Computed values

compound & symmetry & functional & remark & result \\
\hline
CuFe2InSe4 & I-42m & r2SCAN+U and PBEsol+U & signs depend on the cell's orientation & e14 coefficient 0.05 C/m2; e36 coefficient 0.05 C/m2 \\
BiSiF7 & P21 & r²SCAN & signs depend on the cell's orientation & e14 coefficient 0.00 C/m2; e16 coefficient -0.35 C/m2; e21 coefficient -0.34 C/m2; e22 coefficient -0.61 C/m2; e23 coefficient -0.20 C/m2; e25 coefficient -0.21 C/m2 \\
MgCdSe2 & Cm & r2SCAN+rVV10 and r2SCAN & signs depend on the cell's orientation & e31 coefficient -0.10 C/m2; e32 coefficient 0.23 C/m2; e33 coefficient -0.13 C/m2; e35 coefficient 0.15 C/m2 \\
BaAg2SnSe2S2 & C2 & r2SCAN+rVV10 and r2SCAN & signs depend on the cell's orientation & e14 coefficient -0.02 C/m2; e16 coefficient 0.17 C/m2; e21 coefficient 0.30 C/m2; e22 coefficient 0.13 C/m2; e23 coefficient 0.02 C/m2; e25 coefficient -0.01 C/m2 \\
Mg4MnSe5 & Cm & r2SCAN+rVV10 and HSE06 & signs depend on the cell's orientation & e11 coefficient 0.23 C/m2; e12 coefficient -0.09 C/m2; e13 coefficient -0.14 C/m2; e15 coefficient 0.09 C/m2; e24 coefficient -0.21 C/m2; e26 coefficient -0.10 C/m2 \\
BaLaBiNiO6 & P1 & r2SCAN+U and HSE06 & signs depend on the cell's orientation & e11 coefficient -0.66 C/m2; e12 coefficient -0.06 C/m2; e13 coefficient -0.33 C/m2; e14 coefficient 0.01 C/m2; e15 coefficient -0.06 C/m2; e16 coefficient 0.18 C/m2 \\
Er2Cu2O5 & Pna21 & r2SCAN and HSE06 & signs depend on the cell's orientation & e15 coefficient 0.00 C/m2; e24 coefficient -0.01 C/m2; e31 coefficient 0.16 C/m2; e32 coefficient 0.08 C/m2; e33 coefficient 0.08 C/m2 \\
Ta2NiRuSn2 & I-42d & r²SCAN & signs depend on the cell's orientation & e14 coefficient 0.89 C/m2; e36 coefficient 0.88 C/m2 \\
MnTiVSe4 & Cm & r2SCAN+U and PBEsol+U & signs depend on the cell's orientation & e31 coefficient -0.19 C/m2; e32 coefficient -0.27 C/m2; e33 coefficient 0.17 C/m2; e35 coefficient 0.36 C/m2 \\
CdZnS2 & Pna21 & r²SCAN & signs depend on the cell's orientation & e15 coefficient 0.18 C/m2; e24 coefficient 0.17 C/m2; e31 coefficient 0.21 C/m2; e32 coefficient 0.23 C/m2; e33 coefficient -0.35 C/m2 \\
SrMg2Al2N4 & Cm & r²SCAN & signs depend on the cell's orientation & e11 coefficient -0.36 C/m2; e12 coefficient -0.11 C/m2; e13 coefficient 0.07 C/m2; e15 coefficient -0.24 C/m2; e24 coefficient 0.10 C/m2; e26 coefficient -0.11 C/m2 \\
CaLaCrSnO6 & Pc & r2SCAN+U and HSE06 & signs depend on the cell's orientation & e11 coefficient 0.12 C/m2; e12 coefficient -0.14 C/m2; e13 coefficient -0.15 C/m2; e15 coefficient 0.00 C/m2; e24 coefficient 0.02 C/m2; e26 coefficient -0.05 C/m2 \\
K2SmP2S7 & C2 & r2SCAN+rVV10 and r2SCAN & signs depend on the cell's orientation & e14 coefficient 0.00 C/m2; e16 coefficient -0.09 C/m2; e21 coefficient -0.02 C/m2; e22 coefficient -0.16 C/m2; e23 coefficient 0.07 C/m2; e25 coefficient -0.01 C/m2 \\
SrLaTa2O3N3 & P1 & r²SCAN & signs depend on the cell's orientation & e31 coefficient 2.56 C/m2; e32 coefficient 2.45 C/m2; e33 coefficient 6.65 C/m2; e34 coefficient 0.04 C/m2; e35 coefficient -0.46 C/m2; e36 coefficient 0.61 C/m2 \\
LuYO2(O2) & Cm & r²SCAN & signs depend on the cell's orientation & e11 coefficient -0.17 C/m2; e12 coefficient 0.10 C/m2; e13 coefficient -0.02 C/m2; e15 coefficient -0.07 C/m2; e24 coefficient 0.04 C/m2; e26 coefficient 0.06 C/m2 \\
Si2ON2 & Cmc21 & r²SCAN & signs depend on the cell's orientation & e15 coefficient 0.17 C/m2; e24 coefficient 0.13 C/m2; e31 coefficient 0.23 C/m2; e32 coefficient 0.14 C/m2; e33 coefficient -0.33 C/m2 \\
Zn4P6N12Se & I-43m & r²SCAN & signs depend on the cell's orientation & e14 coefficient 0.12 C/m2 \\
ZnSnAsP & Cc & r²SCAN & signs depend on the cell's orientation & e11 coefficient -0.06 C/m2; e12 coefficient -0.03 C/m2; e13 coefficient -0.04 C/m2; e15 coefficient 0.06 C/m2; e24 coefficient -0.06 C/m2; e26 coefficient 0.02 C/m2 \\
niobium oxytriiodide (NbOI3) & C2 & r2SCAN+rVV10 and r2SCAN & signs depend on the cell's orientation & e14 coefficient 0.00 C/m2; e16 coefficient -0.03 C/m2; e21 coefficient -0.01 C/m2; e22 coefficient -2.61 C/m2; e23 coefficient 0.02 C/m2; e25 coefficient 0.00 C/m2 \\
Bi3TiSbO9 & P21 & r²SCAN & signs depend on the cell's orientation & e14 coefficient -0.45 C/m2; e16 coefficient 1.73 C/m2; e21 coefficient 3.26 C/m2; e22 coefficient 4.46 C/m2; e23 coefficient 2.40 C/m2; e25 coefficient -0.50 C/m2 \\
brownmillerite Sr2In2O5 & Ima2 & r²SCAN & signs depend on the cell's orientation & e15 coefficient -0.34 C/m2; e24 coefficient -0.09 C/m2; e31 coefficient -0.70 C/m2; e32 coefficient -0.29 C/m2; e33 coefficient 0.94 C/m2 \\
ZrV2O6 & Cm & r2SCAN+U and HSE06 & signs depend on the cell's orientation & e31 coefficient -0.20 C/m2; e32 coefficient 0.77 C/m2; e33 coefficient 1.79 C/m2; e35 coefficient 0.86 C/m2 \\
arsenic oxytrifluoride (AsOF3) & P1 & r2SCAN+rVV10 and r2SCAN & signs depend on the cell's orientation & e11 coefficient -0.28 C/m2; e12 coefficient 0.04 C/m2; e13 coefficient 0.05 C/m2; e14 coefficient 0.01 C/m2; e15 coefficient 0.25 C/m2; e16 coefficient 0.05 C/m2 \\
CuSc5S8 & F-43m & r²SCAN & signs depend on the cell's orientation & e14 coefficient 0.07 C/m2 \\
BaAg2SnTe3S & P1 & r2SCAN+rVV10 and r2SCAN & signs depend on the cell's orientation & e21 coefficient 0.14 C/m2; e22 coefficient -0.09 C/m2; e23 coefficient 0.15 C/m2; e24 coefficient 0.02 C/m2; e25 coefficient 0.08 C/m2; e26 coefficient 0.08 C/m2 \\
Zr4O5N2 & I4cm & r²SCAN & signs depend on the cell's orientation & e15 coefficient 0.21 C/m2; e31 coefficient 0.11 C/m2; e33 coefficient -0.01 C/m2 \\
Bi12FeO20 & I222 & r2SCAN+U and HSE06 & signs depend on the cell's orientation & e14 coefficient -1.62 C/m2; e25 coefficient -1.24 C/m2; e36 coefficient -1.19 C/m2 \\
Zn2VO3(PO4) & Cm & r²SCAN & signs depend on the cell's orientation & e31 coefficient -0.69 C/m2; e32 coefficient 0.08 C/m2; e33 coefficient 0.34 C/m2; e35 coefficient 0.55 C/m2 \\
BaBi2F12 & P1 & r2SCAN+rVV10 and r2SCAN & signs depend on the cell's orientation & e21 coefficient 0.05 C/m2; e22 coefficient 0.02 C/m2; e23 coefficient 0.11 C/m2; e24 coefficient -0.23 C/m2; e25 coefficient -0.16 C/m2; e26 coefficient 0.04 C/m2 \\
CuBSe2 & Pna21 & r²SCAN & signs depend on the cell's orientation & e15 coefficient -0.04 C/m2; e24 coefficient -0.08 C/m2; e31 coefficient -0.02 C/m2; e32 coefficient -0.05 C/m2; e33 coefficient 0.20 C/m2 \\
BaSrSiO4 & P212121 & r²SCAN & signs depend on the cell's orientation & e14 coefficient -0.12 C/m2; e25 coefficient -0.04 C/m2; e36 coefficient -0.03 C/m2 \\
rhombohedral Ca3SiO5 & R3m & r²SCAN & signs depend on the cell's orientation & e15 coefficient 0.17 C/m2; e22 coefficient 0.14 C/m2; e31 coefficient 0.31 C/m2; e33 coefficient -0.70 C/m2 \\